First-principles data

compound & symmetry & functional & remark & ΔE$_{f}$ [eV/atom] \\
\hline
Ti4Si3Ge & P2/m & LAK & doubtful: it includes the strain energy of another functional's geometry & -0.40 \\
orthorhombic Au1 Cu2 Pt1 Zn4 & Pmmm & GGA-PBEsol & - & -0.23 \\